Simulation summary

Cd₂Na₂F₇ [Cmmm, orthorhombic] | r2SCAN meta-GGA | Drude plasma energy ħΩ_p: 0.93 eV | r.m.s. Fermi speed: 0.79 ×10⁵ m/s | ρ_0λ product: 50.7 ×10⁻¹⁶ Ω m² | ħω_p,min: 0.75 eV | ω_p,max: 1.03 eV | resistivity–mean free path product along the best axis: 45.7 ×10⁻¹⁶ Ω m²